Computed values

Q: What does LC-ωPBE-D3(BJ)/SMD//B3LYP-D4 give for hydrolytic Si–N scission mediated by aqueous H3PO4 in a Si(OH)3-NHSi(NH2)3 cluster representing silicon nitride (3 further explicit waters, etchant at 1 mol/L, associative path) (remark: this method missed its lab check)?
A: The ΔG of the reactant complex vs. separated reactants (25 °C) is -29.1 kJ mol⁻¹, the G_rel of the 1st TS (forming Si–O bond, 25 °C, zero at separated reactants) is 22.2 kJ mol⁻¹, the Gibbs free energy at 25 °C of adduct intermediate Int1 referenced to the infinitely separated reactants is 16.2 kJ mol⁻¹, the G_rel of intermediate 2 (adduct, 25 °C, reference: reactants at infinite separation) is 29.7 kJ mol⁻¹, the TS3 free energy referenced to the free reactants (H transfer, 25 °C) is 31.4 kJ mol⁻¹ and the relative free energy ΔG of the adduct INT3 at 25 °C with the separated reactants as reference is 7.5 kJ mol⁻¹.

Q: What does r2SCAN-D4/SMD//B3LYP-D4 give for H3PO4-induced splitting of Sn(OH)3-OSn(OH)3 (SnO2 model cluster) at its Sn–O bond under aqueous conditions (1 further explicit water, etchant at 1 mol/L, a path on which the metal first binds the new group) (remark: this method missed its lab check; includes the metal's uptake of water; the metal may hold too few waters; forms with a further bridge, which can be much lower, were left out)?
A: The ΔG of the reactant complex vs. separated reactants (25 °C) is -35.4 kJ mol⁻¹, the relative Gibbs energy of intermediate 1 (bond intact, new group other than H2O on the metal center, 25 °C, separated reactants = 0) is -84.6 kJ mol⁻¹, the G_rel of the 2nd TS (H transfer, 25 °C, reference: reactants at infinite separation) is -67.7 kJ mol⁻¹, the Gibbs free energy of the second intermediate (bond intact, new non-water ligand on the metal) relative to the separated reactants at 25 °C is -77.1 kJ mol⁻¹ and the Gibbs free energy of the product complex relative to the separated reactants at 25 °C is -38.1 kJ mol⁻¹.